Simulation summary

Formula & System & Method & Remark & Transition level above valence band of amorphous Si3N4 (0/-1) [eV] & Transition level above valence band of amorphous Si3N4 (-1/-2) [eV] \\
\hline
Si dangling bond (backed by two N and one O) with As in place of the Si near the interface of SiO2 on Si3N4 & 0.7 Å into the a-Si$_{3}$N$_{4}$ from interface 2 & HISS & one site in one model; the same calculation in HSE06 missed its lab check & 3.06 & 4.22 \\